Calculated properties

crystal, space group, system, theory, remark, result
CdBe5S4Te2, "P3m1, #156", -, SevenNet-0 (machine-learned potential), -, polycrystalline shear modulus in the Voigt-Reuss-Hill approximation 17.10 GPa; VRH Young's modulus 46.95 GPa; C11 86.18 GPa; C12 42.85 GPa; C13 43.80 GPa; C33 129.6 GPa
CsTlTe, P3m1, -, SevenNet-0 (machine-learned potential), doubtful: it relaxed to a cell whose proportions differ from the given one's by over 8%, polycrystalline shear modulus in the Voigt-Reuss-Hill approximation 3.39 GPa; VRH Young's modulus 9.35 GPa; C11 15.25 GPa; C12 9.69 GPa; C13 12.38 GPa; C33 19.59 GPa
GaBNAs, P-6m2, -, PET-OMAD-S+D3(BJ) (machine-learned potential), doubtful: it relaxed to a cell whose proportions differ from the given one's by over 8%, polycrystalline shear modulus in the Voigt-Reuss-Hill approximation 34.96 GPa; VRH Young's modulus 91.54 GPa; C11 375.3 GPa; C12 152.7 GPa; C13 5.07 GPa; C33 40.02 GPa
ZrPdIn2, "P4/mmm, #123", -, PET-MAD-S 1.6 (machine-learned potential), -, polycrystalline shear modulus in the Voigt-Reuss-Hill approximation 42.74 GPa; VRH Young's modulus 112.8 GPa; C11 141.2 GPa; C12 78.51 GPa; C13 89.52 GPa; C33 137.8 GPa
zinc blende Si0.5Ge0.5, -, P = 3 GPa, GGA-PBEsol, -, polycrystalline shear modulus in the Voigt-Reuss-Hill approximation 58.93 GPa; VRH Young's modulus 146.3 GPa; C11 151.8 GPa; C12 65.38 GPa; C44 72.52 GPa
Pt3Mg, "Cmmm, #65", -, PET-OMat-S (machine-learned potential), -, polycrystalline shear modulus in the Voigt-Reuss-Hill approximation 63.53 GPa; VRH Young's modulus 170.3 GPa; Poisson's ratio from the Hill-averaged bulk and shear moduli 0.341; aggregate compressional wave velocity VP 4.028 km/s; isotropic aggregate VS 1.980 km/s; Debye characteristic temperature from elastic data 264.8 K
TaNb6Ag, "Pm-3, #200", -, MACE-MPA-0 (machine-learned potential), -, polycrystalline shear modulus in the Voigt-Reuss-Hill approximation 49.91 GPa; VRH Young's modulus 134.8 GPa; C11 241.0 GPa; C12 105.2 GPa; C44 40.55 GPa; Poisson's ratio from the Hill-averaged bulk and shear moduli 0.351
VIr2Ni2, "C2/m, #12", -, GGA-PBEsol, -, polycrystalline shear modulus in the Voigt-Reuss-Hill approximation 129.4 GPa; VRH Young's modulus 338.8 GPa; Poisson's ratio from the Hill-averaged bulk and shear moduli 0.309; aggregate compressional wave velocity VP 5.608 km/s; isotropic aggregate VS 2.950 km/s; Debye characteristic temperature from elastic data 425.0 K
Hf2NiGa, P4/mmm, -, MACE-MPA-0 (machine-learned potential), -, polycrystalline shear modulus in the Voigt-Reuss-Hill approximation 40.03 GPa; VRH Young's modulus 108.5 GPa; C11 168.5 GPa; C12 81.30 GPa; C13 114.9 GPa; C33 174.9 GPa
BaSn2Ge2, "I4/mmm, #139", -, PET-OMat-S (machine-learned potential), -, polycrystalline shear modulus in the Voigt-Reuss-Hill approximation 6.27 GPa; VRH Young's modulus 17.99 GPa; C11 50.99 GPa; C12 40.70 GPa; C13 43.04 GPa; C33 72.06 GPa
In3BAs3Sb, "Pm, #6", -, GGA-PBEsol, -, polycrystalline shear modulus in the Voigt-Reuss-Hill approximation 19.89 GPa; VRH Young's modulus 53.47 GPa; Poisson's ratio from the Hill-averaged bulk and shear moduli 0.344; empirical-model Hv 3.003 GPa; aggregate compressional wave velocity VP 3.833 km/s; isotropic aggregate VS 1.867 km/s
Sc6TeS12, "R-3, #148", -, SevenNet-0 (machine-learned potential), -, polycrystalline shear modulus in the Voigt-Reuss-Hill approximation 22.81 GPa; VRH Young's modulus 61.81 GPa; C11 105.0 GPa; C12 62.74 GPa; C13 54.12 GPa; C33 89.64 GPa
H2HgF4, "C2/m, #12", -, rVV10, -, polycrystalline shear modulus in the Voigt-Reuss-Hill approximation 10.36 GPa; VRH Young's modulus 27.18 GPa; Poisson's ratio from the Hill-averaged bulk and shear moduli 0.311
Cr3Fe3Ir2N2, "Fmmm, #69", -, PET-OMat-S (machine-learned potential), -, polycrystalline shear modulus in the Voigt-Reuss-Hill approximation 111.3 GPa; VRH Young's modulus 266.4 GPa; highest phonon frequency at q = 0 for the cell used in the calculation 668.6 1/cm; Poisson's ratio from the Hill-averaged bulk and shear moduli 0.197; aggregate compressional wave velocity VP 5.176 km/s; isotropic aggregate VS 3.180 km/s
Sr4SnGeO8, "C2/m, #12", -, rigid-ion Morse (force field), -, polycrystalline shear modulus in the Voigt-Reuss-Hill approximation 59.74 GPa; VRH Young's modulus 154.0 GPa; Poisson's ratio from the Hill-averaged bulk and shear moduli 0.289; aggregate compressional wave velocity VP 5.957 km/s; isotropic aggregate VS 3.246 km/s; Debye characteristic temperature from elastic data 447.1 K
Cd7SeTe6, R3m, -, PET-OMAD-S (machine-learned potential), -, polycrystalline shear modulus in the Voigt-Reuss-Hill approximation 13.62 GPa; VRH Young's modulus 36.79 GPa; C11 62.64 GPa; C12 31.30 GPa; C13 28.00 GPa; C33 67.83 GPa
Ga2SnSi3O11, "P1, #1", -, rVV10, -, polycrystalline shear modulus in the Voigt-Reuss-Hill approximation 29.24 GPa; VRH Young's modulus 72.26 GPa; Poisson's ratio from the Hill-averaged bulk and shear moduli 0.235
BaPt3Ga2, P6/mmm, -, PET-OMat-S (machine-learned potential), -, polycrystalline shear modulus in the Voigt-Reuss-Hill approximation 47.56 GPa; VRH Young's modulus 124.6 GPa; C11 160.3 GPa; C12 62.05 GPa; C13 87.36 GPa; C33 211.0 GPa
Mg2YSnN, "P4/mmm, #123", -, PET-OMat-S (machine-learned potential), -, polycrystalline shear modulus in the Voigt-Reuss-Hill approximation 58.71 GPa; VRH Young's modulus 141.9 GPa; C11 133.9 GPa; C12 59.94 GPa; C13 41.30 GPa; C33 179.5 GPa
Sc2Cu2S2TeSe, Cm, -, GGA-PBEsol, -, polycrystalline shear modulus in the Voigt-Reuss-Hill approximation 32.11 GPa; VRH Young's modulus 82.56 GPa; highest phonon frequency at q = 0 for the cell used in the calculation 311.2 1/cm; formation energy referenced to the C2/m phases of ScCuSSe and ScCuSTe 11.69 meV per atom; Poisson's ratio from the Hill-averaged bulk and shear moduli 0.285; aggregate compressional wave velocity VP 4.595 km/s
NaAgCaPbCl6, "R3, #146", -, PET-OMat-S (machine-learned potential), -, polycrystalline shear modulus in the Voigt-Reuss-Hill approximation 7.77 GPa; VRH Young's modulus 21.23 GPa; C11 37.49 GPa; C12 21.74 GPa; C13 21.37 GPa; C33 33.89 GPa
Mg3AlGaSe6, "R3m, #160", -, GGA-PBEsol, -, polycrystalline shear modulus in the Voigt-Reuss-Hill approximation 14.28 GPa; VRH Young's modulus 39.24 GPa; C11 71.69 GPa; C12 40.29 GPa; C13 38.39 GPa
SrGa2Se2Te2, "Cccm, #66", -, GGA-PBEsol, -, polycrystalline shear modulus in the Voigt-Reuss-Hill approximation 17.59 GPa; VRH Young's modulus 44.14 GPa; Poisson's ratio from the Hill-averaged bulk and shear moduli 0.255; aggregate compressional wave velocity VP 3.211 km/s; isotropic aggregate VS 1.842 km/s
Ga7NP3Bi3, "R3m, #160", -, PET-OMat-S (machine-learned potential), -, polycrystalline shear modulus in the Voigt-Reuss-Hill approximation 13.05 GPa; VRH Young's modulus 35.84 GPa; C11 56.27 GPa; C12 40.03 GPa; C13 37.22 GPa; C33 88.85 GPa